DD-RSH-CAM run on 4H-SiC, calcium at the carbon position, 2b site, CN = 4 (Si), d_avg = 1.88 Å (remark: a charge may not be stable) finished: transition level above valence band (+2/+1) = 1.78 eV, transition level below conduction band (+2/+1) = 1.56 eV, transition level above valence band (+1/0) = 2.00 eV, transition level below conduction band (+1/0) = 1.34 eV, transition level above valence band (-1/-2) = 3.12 eV, transition level below conduction band (-1/-2) = 0.22 eV